Computed values

According to DFT (r2SCAN), tetragonal CdNd₂Ge₂ (201) (space group P4/mbm, #127) (terminated by Ge over Nd) has an outward relaxation of surface Ge atoms relative to the slab center of -0.02 Å.
At the DFT (r2SCAN) level, monoclinic IrZn₂CuO₆ (001) (space group P2₁/c, #14) (terminated by Zn over O) shows an outward relaxation of surface Zn atoms relative to the slab center of -0.47 Å.